Simulation summary

Crystal	System	Functional	Remark	Result
a-In-Zn-O (In:Zn = 2:1) containing an O_i defect	at a site where it rests at charge 0 as a peroxide ion, with O bonded to In at 2.21 Å, In at 2.27 Å, In at 2.27 Å, and O bonded to In at 2.09 Å, In at 2.36 Å, In at 2.64 Å	DD-PBE0	a learned potential made the glass; not checked against measurements, and a related check on crystals missed; a single hole may be bound too weakly; one site in one model	(0/-) defect level below the bottom of the conduction band 0.63 eV; (-/2-) defect level below the bottom of the conduction band 1.41 eV; (0/-) defect level above the top of the valence band 1.99 eV; (-/2-) defect level above the top of the valence band 1.21 eV
single Pt atom on suspended 1H-MoS2 monolayer with three S-column vacancies surrounding a single ring	-	r2SCAN+rVV10	not checked against measurements; assumes that the spin changes freely; leaving the opening costs more	barrier to cross the sheet from its landing position 0.79 eV